GGA-PBEsol predicts that cleavage fracture on a (100) plane decorated with Sb_Fe substitutional defects in Fe (Im-3m) (3.22 Sb per nm² or 1 per 4 primitive cells of the plane, neutral cell, cut between atomic planes 1.39 Å apart) (remark: this method missed its lab check) has a change in the relaxed work of separation per Sb atom (its segregation energy from the crystal to the new surface, negative if it embrittles) of -2.80 eV and a relative change in the relaxed work of separation (from the pure crystal's) of -23.3 %.